Calculated properties

GaN, Si atom occupying a Ga lattice site adjacent to a Mn atom occupying a Ga lattice site, charge +1, spin 2, about Cs symmetry, nucleus: Ga with 4 N at 1.94 to 1.96 Å, 3.16 Å from the atom with the most spin, mean of 2 alike by r2SCAN on HSE06 geometries (remark: the isotropic part lacks core polarization; in a test radical the isotropic part was over 25% off the all-electron value) => A_iso(⁶⁹Ga) 17.3 MHz, ⁶⁹Ga anisotropic hyperfine parameter b (A∥ = a + 2b) 0.93 MHz
β-Ga₂O₃ in No. 12, Fe atom occupying a Ga lattice site adjacent to an Al atom occupying a Ga lattice site, charge +1, spin 2, on the Ga site with 6 O at a mean 2.00 Å and the Ga site with 6 O at a mean 2.00 Å, about C1 symmetry, nucleus: Ga with 4 O at 1.82 to 1.90 Å, 3.29 Å from the atom with the most spin by DD-PBE0 on HSE06 geometries (remark: the ground state is unsure; the isotropic part lacks core polarization) => A_iso(⁶⁹Ga) 7.84 MHz, ⁶⁹Ga anisotropic hyperfine parameter b (A∥ = a + 2b) 0.82 MHz